{"formula": "RbFe₃Te₃ (101) surface", "sg": "P2₁/m, monoclinic", "xc": "DFT-r2SCAN", "surface energy [J/m2]": 0.22}
{"formula": "KZnAs (11-22) surface", "sg": "P6₃/mmc, hexagonal", "xc": "r²SCAN+rVV10", "surface energy [J/m2]": 0.65}
{"formula": "GaBCH₃F₃ (10-10) surface", "sg": "P-3m1, trigonal", "xc": "r²SCAN+D4", "remark": "perhaps lowered by a distortion", "surface energy [J/m2]": 0.04}
{"formula": "LaWB4", "sg": "Pbam", "case": "(100) surface", "xc": "DFT-r2SCAN", "surface energy [J/m2]": 2.14}
{"formula": "YPt₂Be₂ (116) surface", "sg": "I4/mmm, tetragonal", "xc": "DFT (LDA)", "surface energy [J/m2]": 1.98}
{"formula": "Zn2HfTiN4", "sg": "Pc", "case": "(012) surface", "xc": "DFT-r2SCAN", "surface energy [J/m2]": 1.80}
{"formula": "triclinic iron(III) vanadate (01-1) surface", "sg": "P-1, triclinic", "xc": "r²SCAN+U", "surface energy [J/m2]": 0.48}
{"formula": "LiPtGa (10-10) surface", "sg": "P6₃/mmc, hexagonal", "xc": "DFT-r2SCAN", "surface energy [J/m2]": 0.85}